BLYP predicts that a neutral O vacancy (site 2 of 4) in orthorhombic Nb1 O9 Sr3 Ti2 (space group Cmmm, orthorhombic) (30-atom cell, from the pure elements) (remark: doubtful: it includes the strain energy of another functional's geometry) has an energy of formation of 6.15 eV. r2SCAN+SOC gives a neutral Si-on-Pd antisite (5-fold site) in Sr2Pd3AlSi4 (space group P-4m2) (30-atom cell, from the pure elements) (remark: doubtful: it includes the strain energy of another functional's geometry) an energy of formation of 0.98 eV. GGA-PBEsol predicts that a neutral Pd vacancy (site 1 of 3) in tetragonal Ba2 In3 Mg1 Pd4 (space group P-4m2, tetragonal) (30-atom cell, from the pure elements) has an energy of formation of 0.94 eV. WC gives a neutral Sc vacancy in hexagonal Ga2 Ni4 Sc1 Ti1 (space group P-6m2, hexagonal) (32-atom cell, from the pure elements) (remark: doubtful: it includes the strain energy of another functional's geometry) an energy of formation of 4.58 eV. r²SCAN gives a neutral P interstitial in cubic P3 Ti4 (space group I-43d, cubic) (28-atom cell, P-rich) an energy of formation of 4.11 eV. AM05 gives a neutral Li interstitial defect in trigonal Ge2 Si1 (space group P-3m1, trigonal) (24-atom cell, Ge-rich) (remark: doubtful: it includes the strain energy of another functional's geometry) an energy of formation of 0.35 eV. HSE gives a neutral Cd vacancy (next to 2 Se and 2 Te) in Cd3Zn2Se4Te (space group Imm2) (30-atom cell, from the pure elements) (remark: doubtful: it includes the strain energy of another functional's geometry) an energy of formation of 2.45 eV. GGA-PBEsol predicts that a neutral Hf vacancy in ScHf6N8 (space group Fm-3m) (30-atom cell, from the pure elements) has an energy of formation of 5.89 eV. GGA-PBEsol gives a neutral Ge vacancy (site 5 of 6) in monoclinic Ge6 S1 Sn1 Te6 (space group Cm, monoclinic) (42-atom cell, from the pure elements) (remark: doubtful) an energy of formation of 0.61 eV. r2SCAN+SOC gives a neutral Si vacancy in orthorhombic Mo1 Nb1 Si1 (space group Pnma, orthorhombic) (24-atom cell, from the pure elements) (remark: doubtful: it includes the strain energy of another functional's geometry) an energy of formation of 3.13 eV. r2SCAN+SOC gives a neutral Mg vacancy in tetragonal Ag4 Mg1 Y3 (space group P4/mmm, tetragonal) (32-atom cell, from the pure elements) (remark: doubtful: it includes the strain energy of another functional's geometry) an energy of formation of 1.76 eV. GGA-PBEsol gives a neutral S vacancy (site 1 of 2) in tetragonal ordered ZnS0.75Te0.25 (space group P-4m2, tetragonal) (32-atom cell, from the pure elements) an energy of formation of 3.67 eV.